Calculated properties

PBEsol run on ordered Hg₀.₅Zn₀.₅S (11-20) [P3m1], 7.9 Å film finished: surface energy σ = 0.25 J/m^2
r2SCAN+SOC run on RuCuAl₄ (100) [I422], 8.9 Å film finished: electron work function = 4.39 eV
vdW-DF-cx run on Zr2PtNi [Amm2], (010) surface, 5.1 Å film finished: electron work function = 3.43 eV
PBE run on zirconium diboride, (11-20) film, about 9 Å thick, with Nb for the outermost Zr finished: electronic DOS in a window of about ±0.2 eV centered on the Fermi energy = 0.290 states/eV per atom
PBEsol run on nickel disilicide, (111) film, about 12 Å thick, with V for the outermost Si finished: electronic DOS in a window of about ±0.2 eV centered on the Fermi energy = 0.627 states/eV per atom, spin polarization near the Fermi level = 77.42 %, largest local magnetic moment (spin contribution) = 1.171 μB
Stillinger-Weber (force field) run on Cd₆SeS₅ [P31m] finished: volume = 25.3 Å³/atom
PBEsol run on TaSb2 [C2/m], (001) surface, 21.4 Å film finished: electronic DOS in a window of about ±0.2 eV centered on the Fermi energy = 0.315 states/eV per atom
PBEsol run on ordered Ge₀.₅Si₀.₅O₂ [Pmmm] finished: lattice parameter a = 2.782 Å, cell length b = 6.102 Å, unit cell dimension c = 6.117 Å
r2SCAN+rVV10 run on NbAl (010) [Cmmm], 12.9 Å film finished: electronic DOS in a window of about ±0.2 eV centered on the Fermi energy = 0.480 states/eV per atom
PBEsol run on 2H-SiC [P63mc], neutral Si vacancy, 48-atom cell finished: calculated largest energy gap near the Fermi level = 1.379 eV, calculated highest occupied to lowest unoccupied eigenvalue gap = 0.000 eV; vs measured: undoped SiC (2H, P63mc): band gap = 3.2 eV
PBE+D3 run on ordered HgS₀.₅Te₀.₅ (11-20) [R3m], 4.3 Å film finished: ionization potential = 5.12 eV
r2SCAN run on iron rhodium, (110) film, about 8 Å thick, with Mg for the outermost Fe finished: calculated electronic band gap = 0.00 eV
MACE-MPA-0 (machine-learned potential) run on GaAlO3 [P1], neutral Al-on-Ga antisite (6-fold site), 30-atom cell, from the pure elements finished: formation energy = -2.96 eV
r2SCAN run on In₅P₂AsSb₂ (010) [Cm], 6.5 Å film finished: ionization potential = 5.09 eV
PBEsol run on LiNbS₃ [R-3], Zn-for-Li substitution (Zn_{Li}), 1 in 6 finished: lattice parameter a = 6.103 Å, unit cell dimension c = 17.29 Å, doped-site bond distance d_avg, averaged over the 6 nearest neighbours = 2.510 Å, volume change per atom = -1.555 %
PBE run on indium monoselenide, Si-for-In substitution (Si_{In}) in a sheet, 1 in 18 (remark: doubtful) finished: electron work function = 4.05 eV